Cu$_2$PbO$_2$ (C2/c, No. 15) by revPBE (remark: doubtful: it includes the strain energy of another functional's geometry) → heat of formation -0.61 eV/atom